Crystal; Space group; Case; Functional; Remark; γ_surf [J/m²]
Hf4CP4(1 0 0); #139; t_film = 6.8 Å; DFT-PBEsol; -; 0.99
ZrCs2PAs(0 1 0); #71; t_film = 10.7 Å; PET-OMat-S (machine-learned potential); -; 0.25
HgTe(1 0 0); #119; t_film = 8.8 Å; PET-OMat-S (machine-learned potential); -; 0.11
face-centered cubic Ru(1 1 1); -; t_film = 8.7 Å; DFT-PBE; doubtful: it includes the strain energy of another functional's geometry; 2.48
AlInZnO4(11-20); #160; t_film = 4.9 Å; DFT-PBE; -; 1.12
CuCo4(0 0 1); #71; t_film = 12.2 Å; DFT-r2SCAN; doubtful: it includes the strain energy of another functional's geometry; 2.70
LaSr(11-20); #187; t_film = 15.4 Å; optB88-vdW; doubtful: it includes the strain energy of another functional's geometry; 0.85
LaYO3; C2/m; (010) surface, 5.7 Å film; DFT-PBE; doubtful: it includes the strain energy of another functional's geometry; 1.19
SnSiO4; Cmmm; (010) surface, 13.0 Å film; PET-MAD-S 1.6 (machine-learned potential); -; 1.36
NaCl-type SnSe(1 1 0); -; t_film = 10.5 Å; DFT-PBE; doubtful: it includes the strain energy of another functional's geometry; 0.39
AlW2N(10-10); #194; t_film = 7.4 Å; DFT-PBEsol; doubtful: it includes the strain energy of another functional's geometry; 2.98
W2Nb(0 0 1); #139; t_film = 14.5 Å; PET-OMat-S (machine-learned potential); -; 4.17
InSn(0 1 0); #12; t_film = 10.1 Å; PET-OMAD-S (machine-learned potential); -; 0.46
Ti2SiGe(1 0 0); #31; t_film = 3.7 Å; DFT (LDA); doubtful: it includes the strain energy of another functional's geometry; 2.06
wurtzite CdS; P63mc; (10-10) surface, 10.7 Å film; SevenNet-l3i5+D3(BJ) (machine-learned potential); -; 0.49
WGeSi(1 0 0); #107; t_film = 6.5 Å; DFT-PBE; doubtful: it includes the strain energy of another functional's geometry; 2.26